{"compound": "yttrium nickel borocarbide (YNi2B2C)", "space_group": "I4/mmm", "system": "(1 0 0) facet, film thickness 7.0 Å", "method": "LDA", "D(E) averaged from about 0.2 eV below to about 0.2 eV above EF [states/eV per atom]": 0.509}
{"compound": "Mn2FePtNi8", "space_group": "Cm", "method": "r²SCAN", "mean atomic volume [Å3/atom]": 11.6}
{"compound": "Co4Pt3Ni", "space_group": "Immm", "method": "r²SCAN", "mean atomic volume [Å3/atom]": 12.7}
{"compound": "Rb3SbF6", "space_group": "R3", "system": "O_{F} defect (site 1 of 2), 1/24 substitution", "method": "GGA-PBEsol", "remark": "doubtful: differences from other cells or methods may come from unequal k-meshes, smearings or other settings", "largest local spin magnetic moment μ_spin [Bohr magnetons]": 0.192}
{"compound": "Y3MoC3", "space_group": "Cmcm", "system": "La_{Y} defect (site 1 of 2), with 16.7% lanthanum", "method": "r2SCAN+SOC", "D(E) averaged from about 0.4 eV below to about 0.4 eV above EF [states/eV per atom]": 0.374}
{"compound": "ScPd2Ga (1 1 0) surface", "space_group": "Fm-3m", "system": "film thickness 20.0 Å", "method": "GGA-PBEsol", "vacuum work function [eV]": 4.02}
{"compound": "ZrTiSe4", "space_group": "P2/m", "system": "N_{Se} defect (next to 2 Ti and 1 Zr), 1/16 substitution", "method": "r2SCAN+D3(BJ)", "D(E) averaged from about 0.4 eV below to about 0.4 eV above EF [states/eV per atom]": 0.208}
{"compound": "W2TiMoSe8", "space_group": "Cm", "system": "Ta_{W} defect (site 2 of 2), 1/4 substitution", "method": "GFN1-xTB (tight binding)", "D(E) averaged from about 0.4 eV below to about 0.4 eV above EF [states/eV per atom]": 0.537}
{"compound": "gersdorffite-P213 (nickel arsenide sulfide)", "system": "neutral V_{Ni} defect, 24-atom supercell, referenced to the pure elements", "method": "HSE", "remark": "doubtful: it includes the strain energy of another functional's geometry", "formation energy E_f [eV]": 1.81}
{"compound": "Ni4AgAl5 (1 1 0) surface", "space_group": "P4/mmm", "system": "film thickness 8.1 Å", "method": "LDA", "remark": "doubtful: it includes the strain energy of another functional's geometry", "surface energy per unit area [J/m²]": 1.87}
{"compound": "RhAl3", "space_group": "P42/mnm", "system": "Ge substituting for Al (2-fold site), 1 in 24", "method": "PET-OMat-S (machine-learned potential)", "substitutional energy [eV]": 0.81}
{"compound": "CaBiO2I (1 0 0) surface", "space_group": "I4mm", "system": "film thickness 6.0 Å", "method": "optB86b-vdW", "remark": "doubtful: it includes the strain energy of another functional's geometry", "surface energy per unit area [J/m²]": 0.99}